First-principles data

According to GGA-PBEsol, the (010) surface of InI in Cmcm (12.4 Å film) has a theoretical lowest direct band-gap energy E_dir of 1.452 eV.
According to TPSS, orthorhombic PbZr3O8 in Cmmm, no. 65 (remark: doubtful: it includes the strain energy of another functional's geometry) has a formation energy from the elements of -2.79 eV atom⁻¹.
At the GGA-PBE level, the (010) surface of orthorhombic Al5PAs3Sb in Imm2, no. 44 (6.1 Å slab) shows a surface energy σ of 0.72 J/m².
At the r²SCAN level, trigonal Mg2CdZnO4 in P3m1, no. 156 shows a m_e* of 0.29 m_e.
At the rev-vdW-DF2 level, a sheet of WMoS4 in Pmmn (2 layers) shows a cleavage energy E_cl of 0.38 J/m².
At the GGA-PBEsol level, the (010) surface of monoclinic MgSb2 in P2_1/m, no. 11 (8.1 Å slab) shows a theoretical E_gap of 0.23 eV.
At the HSEsol level, a freestanding sheet of orthorhombic MnFeSSe in Pmm2, no. 25 (layer number N = 1) (remark: doubtful: this k-mesh is coarse for a metal) shows a vacuum work function of 5.30 eV.
At the r²SCAN level, tetragonal trisilicon tetranitride in I4_1/amd, no. 141 shows a lattice constant a of 5.467 Å and a unit-cell parameter c of 7.731 Å.